Simulation summary

According to r²SCAN+rVV10, a 4-atom In cluster on Ir(111) (lowest heaped or upright form) has a shortest In-In distance in the cluster of 3.04 angstrom, a distance to the nearest surface Ir atom of 2.64 angstrom, a sum of the Bader charges of the cluster atoms of 1.48 e, a cluster net spin magnetic moment from Hirshfeld analysis of 0.0 Bohr magnetons and a cluster adhesion energy referenced to the unrelaxed gas-phase cluster in its supported shape (positive means bound) of 9.13 eV.
According to r²SCAN+rVV10, In_3 on bare Si(100)-p(2×2) featuring buckled surface dimers, no passivation (most stable three-dimensional or standing geometry) has a shortest In-In distance in the cluster of 2.91 angstrom, a distance to the nearest surface Si atom of 2.66 angstrom, a sum of the Bader charges of the cluster atoms of 0.71 e, a cluster net spin magnetic moment from Hirshfeld analysis of 0.0 Bohr magnetons and a cluster adhesion energy referenced to the unrelaxed gas-phase cluster in its supported shape (positive means bound) of 4.53 eV.